formula & space group & case & theory & work function [eV] & experimental value \\
\hline
LaSi & Cmcm, no. 63 & (100)-oriented surface, 4.6 Å film & r²SCAN & 2.96 & - \\
RuNiAl₃ & I4mm, no. 107 & (110)-oriented surface, 4.3 Å film & GGA-PBE & 4.79 & - \\
VCrAs₂ & Pmc2₁, no. 26 & (010)-oriented surface, 12.3 Å film & LDA & 3.65 & - \\
Nb₂AsP & Imm2, no. 44 & (010)-oriented surface, 5.2 Å film & LDA & 4.66 & - \\
nisbite (NiSb₂) & - & (010)-oriented surface, 12.6 Å film & LDA & 4.72 & - \\
YCI & C2/m, no. 12 & free-standing 2D crystal, 2 layers & RPBE & 4.23 & - \\
ZrN & - & (101̄0) slab, about 8 Å thick & GGA-PBEsol & 4.01 & - \\
GdY5 & Amm2 & (010) surface, 3.6 Å film & GGA-PBEsol & 2.83 & - \\
MnFeNi₂ & I4̄m2, no. 119 & (100)-oriented surface, 3.6 Å film & r²SCAN & 4.01 & - \\
CoAl6 & Immm & (010) surface, 3.8 Å film & GGA-PBE & 4.20 & - \\
C₃Si₅ & R3m, no. 160 & (112̄0)-oriented surface, 7.9 Å film & GGA-PBE & 4.74 & - \\
Zr₂CN & R3̄m, no. 166 & (112̄0)-oriented surface, 9.8 Å film & r²SCAN & 2.96 & - \\
LaAl3 & - & (0001) film, about 9 Å thick & r2SCAN+rVV10 & 3.28 & - \\
CoAg & R-3m & (11-20) surface, 6.7 Å film & GGA-PBEsol & 4.43 & - \\
AlPb & C2/m, no. 12 & (100)-oriented surface, 21.1 Å film & GGA-PBE & 3.83 & - \\
α-WB & I41/amd & (110) surface, 5.5 Å film & r²SCAN & 4.71 & - \\
TaNb₂WO₈ & Cmm2, no. 35 & (010)-oriented surface, 10.5 Å film & GGA-PBEsol & 4.20 & - \\
HfTiSi2 & P21/m & (010) surface, 5.6 Å film & r²SCAN & 3.98 & - \\
face-centered cubic Co & - & (111)-oriented surface, 10.1 Å film & GGA-PBE & 5.00 & Co (fcc, Fm-3m): work function 5 eV \\
AuCd-type MoIr & - & (100)-oriented surface, 13.4 Å film & r2SCAN+rVV10 & 4.89 & - \\
WP & - & (100) film, about 9 Å thick, with Sb for the outermost P & AM05 & 4.67 & - \\
TiS & P6̄m2, no. 187 & (112̄0)-oriented surface, 8.1 Å film & LDA & 3.94 & - \\
ZrTi₅N₆ & C2/m, no. 12 & (100)-oriented surface, 19.2 Å film & LDA & 3.41 & - \\
TaIrSi2 & Pmn21 & (100) surface, 10.3 Å film & revPBE & 4.26 & - \\
NbP & P6̄m2, no. 187 & (112̄0)-oriented surface, 4.9 Å film & LDA & 4.67 & - \\
In & - & (100) slab, about 8 Å thick, with Ag for the outermost In & GGA-PBEsol & 4.28 & - \\
NbC & F4̄3m, no. 216 & (110)-oriented surface, 10.3 Å film & revPBE & 3.73 & NbC (Fm-3m): work function 4.02 eV (298 K) \\
D023-ZrGa₃ & I4/mmm, no. 139 & (100)-oriented surface, 10.0 Å film & r²SCAN & 4.10 & - \\
NiAs-type NiBi & - & (101̄0)-oriented surface, 14.5 Å film & LDA & 4.27 & - \\
Co₂Pd & Immm, no. 71 & (100)-oriented surface, 3.9 Å film & vdW-DF & 4.18 & - \\
TiAl₄ & R3̄m, no. 166 & (112̄0)-oriented surface, 5.9 Å film & r²SCAN & 3.96 & - \\
RuRhCoAl₃ & Amm2, no. 38 & (010)-oriented surface, 4.1 Å film & r²SCAN & 4.79 & - \\